| Formula | Space group | Case | Theory | Remark | Result |
|---|---|---|---|---|---|
| cubic ruthenium aluminide | Pm-3m | under hydrostatic tension | r2SCAN meta-GGA | run without spin, though a magnetic state lies lower at the highest stress; past the first instability in r2SCAN | shortest Ru-Ru distance (among the unstrained crystal's neighbours, at the highest stress) 3.46 Å; longest Ru-Ru distance (among the unstrained crystal's neighbours, at the highest stress) 3.46 Å; shortest Al-Al distance (among the unstrained crystal's neighbours, at the highest stress) 3.46 Å; longest Al-Al distance (among the unstrained crystal's neighbours, at the highest stress) 3.46 Å; shortest Ru-Al distance (among the unstrained crystal's neighbours, at the highest stress) 2.99 Å; longest Ru-Al distance (among the unstrained crystal's neighbours, at the highest stress) 2.99 Å |
| (30-34)[1-210] symmetric tilt GB in hcp Ru | - | - | r2SCAN meta-GGA | - | shortest Ru-Ru distance 2.28 Å |